Simulation summary

Formula; System; Method; Remark; Stable charge state at the VBM of 4H-SiC [e]; Thermodynamically stable charge state with the Fermi level at the 4H-SiC CBM [e]
regular C-C bond with added F near the interface of SiO2 on the polar faces of 4H-SiC (model 4); 1.1 Å into the 4H-SiC from interface 1, the Si face, (0001), of 4H-SiC against SiO2; r²SCAN; "one site in one model; shallow levels aren't counted; the passivant doesn't stay bonded at the defect; the defect moves or rebonds away from this site"; 1; -1
•C≡Si3 defect near the Al2O3/4H-SiC(0001) interface; 1.1 Å into the 4H-SiC from interface 2, the C face, (000-1), of 4H-SiC against Al2O3; HISS; "one site in one model; shallow levels aren't counted"; 0.00; -1